Computed values

At the optB88-vdW//rev-vdW-DF2 level, the reaction Ir(EtCp)* + O* → Ir(cyclo[C(CHCH3)CHCHCHCH])* + OH* on Ir(111) (remark: the same calculation in rev-vdW-DF2 missed its lab check) shows an activation barrier from the separately adsorbed reactants of 1.23 eV.

According to transition-state theory on r2SCAN+rVV10, the reaction O-H* + Ru(chd)(CO)3 → O-Ru(CO)3(chd·H)* (Ru(chd)(CO)3 = tricarbonyl(1,3-cyclohexadiene)ruthenium) on a-SiO2 slab with 4.1 surface OH per nm² (A = 1.45 nm², P = 10 Pa) (remark: this method missed its lab check on sticking probabilities; an approximate top, which may be no true saddle; one patch of a glass that a learned potential made; the product can fall back, so it assumes a further step that takes 1 s; the slab has a lower form) has a log10 of the net rate per site in s⁻¹, ignoring competing reactions (150 °C) of -8.2, a log10 of the net rate per site in s⁻¹, ignoring competing reactions (250 °C) of -9.6, a log10 of the net rate per site in s⁻¹, ignoring competing reactions (350 °C) of -10.5 and a log10 of the net rate per site in s⁻¹, ignoring competing reactions (450 °C) of -11.2.

According to r2SCAN meta-GGA, an In atom (bonded to 5 O at 2.05 to 2.28 Å) in a-InGaZnO (In:Ga:Zn = 5:1:6) (defect-free, melt-quenched sample 3) (remark: such values missed their lab check, which had only other elements; a learned potential made the glass) has a quadrupole coupling C_Q of ¹¹⁵In of 127 MHz and a field-gradient asymmetry η of 0.41.

At the r2SCAN-D4//ωB97X-D3(BJ) level, the gas-phase dissociative ionization e⁻ + RuO2F2 → RuO2F + F⁺ + 2 e⁻ (remark: not checked against measurements) shows a thermochemical threshold energy at 0 K of 20.89 eV.

According to DFT (PBEsol), the band of the symmetric C-H stretch of CH3 bonded to C (one mode per cell) at the reacting site after the step OH* + EtSH → SEt* + H2O on hydroxylated (-111)-oriented monoclinic HfO2 surface with 2.3 × 10¹⁴ terminal and 2.3 × 10¹⁴ bridging OH per cm² (lateral cell size 1.3 nm²) (remark: not checked against measurements; the product may have lower forms; rough, from few k-points) has an infrared intensity (per cell, summed over both in-plane directions) of 44 km/mol.

At the r2SCAN+rVV10 level, Ga adatom on freestanding h-BN (monolayer) with a four-atom pore, made by removing one N and its three neighbours, with each of the 6 rim atoms capped by a single H (remark: this method missed its lab check) shows a binding energy (at its deepest site, against the free atom, positive if bound) of 0.50 eV, an energy relative to the free atom (at the transition state for passing through) of 0.52 eV, an energy relative to bulk Ga (at its deepest site) of 2.54 eV, an energy relative to bulk Ga (at the transition state for passing through) of 3.55 eV, an energy relative to an adatom on the pristine sheet (at its deepest site) of -0.17 eV and an energy relative to an adatom on the pristine sheet (at the transition state for passing through) of 0.84 eV.

At the PBEsol on r2SCAN geometries level, an extra Mo atom in hydrogenated amorphous carbon (a-C:H) with 36% H (mean over cells' lowest sites) (remark: not checked against measurements; the glass is a bond-switching model; an electronic state is unsure) shows a transition level above valence band (+1/0) of 0.21 eV.

At the r2SCAN meta-GGA level, ThCr2Si2-type SrRh2As2 (cell and coordinates from the r²SCAN meta-GGA) shows a product ρλ of resistivity and mean free path (constant mean free path, along a) of 14.0 ×10⁻¹⁶ Ω m², a product ρλ of resistivity and mean free path (constant mean free path, along c) of 16.7 ×10⁻¹⁶ Ω m² and a product ρλ of resistivity and mean free path (constant mean free path, from the conductivity's mean over directions) of 14.8 ×10⁻¹⁶ Ω m².

At the TASK on r2SCAN geometries level, SnO2 (P42/mnm) with As on 4.17% of the Sn sites (1.1×10²¹ cm⁻³) (periodic array of neutral dopants, at the undoped r2SCAN lattice, no spin-orbit coupling) (remark: the same calculation in HSE06 missed its lab check; the Fermi level is uncertain) shows a Fermi level above the valence band edge of 3.321 eV and a rise of the absorption edge of 0.863 eV.

At the HSE06 + transition-state theory with r2SCAN prefactors level, low-density amorphous InGaZnO4 (mass density 5.24 g/cm³) containing an H_i defect (168-atom supercell, sample 3) (remark: a learned potential made the glass; the activation energy is too high, to judge by measurements) shows an activation energy of the defect's diffusivity (charge +1, 100 to 400 °C) of 1.16 eV and a log10 of the diffusivity's Arrhenius prefactor in cm²/s (charge +1, 100 to 400 °C) of -2.6.

According to B3LYP-D4/C-PCM, the first TS in the Si-Ge bond-breaking reaction of HF2⁻(aq) with the SiGe model cluster SiHF2-GeH3 (3 further explicit waters, etchant at 1 mol/L, associative path; at this point: Si-F forms) has a Si-Ge distance (bond to the leaving group) of 2.377 Å, a magnitude of the imaginary frequency of 84 cm-1, a Si-F distance (forming bond) of 2.370 Å and an angle between the forming bond and the bond to the leaving group of 79 degrees.

According to optB88-vdW//rev-vdW-DF2, CHCHCHC* → CCHCHC* + H* on Rh(211) (remark: the same calculation in rev-vdW-DF2 missed its lab check) has an activation barrier from the adsorbed reactant of 0.82 eV.

According to RPBE on rescaled rev-vdW-DF2 geometries, C in place of one Al atom 5.8 Å below the Al-terminated RuAl(100) surface (C relaxes off the site) (remark: the same calculation in rev-vdW-DF2 missed its lab check on pure metals) has a substitution energy (C taken from gaseous CH4 minus 2 H2, Al returned to solid Al) of 5.11 eV.

According to r2SCAN+rVV10//rev-vdW-DF2, the reaction CN* → C* + N* on Si-terminated Mo3Si(110) (remark: not checked against measurements) has a reaction energy (each species adsorbed separately) of 0.48 eV.

At the HSE06 hybrid DFT level, Cu substituting for Al in sapphire (Al2O3) (charge -1, spin 1/2, about C1 symmetry, nucleus: Cu with 6 O at 1.92 to 2.16 Å, part of the defect and with the most spin) (remark: transition-metal guests' couplings missed their lab check; much of the isotropic part may be the PAW potential's error; the orbital term is left out, and may be large) shows an isotropic ⁶³Cu hyperfine coupling a of -242 MHz.

At the HSE06 on r2SCAN+rVV10 geometries level, tetragonal (P42/nmc) HfO2:Gd with Gd at a cation-site fraction of 6.25% and compensating V_O at an O-site fraction of 1.56% (epitaxially strained to the (111) plane of the polar phase at -3% biaxial strain, in its own lowest-energy orientation, single Hf30Gd2O63 SQS) (remark: not checked against measurements; the tetragonal cell is distorted, and is tetragonal only on average; 4f levels left out) shows a calculated band gap (counting any defect levels) of 5.49 eV.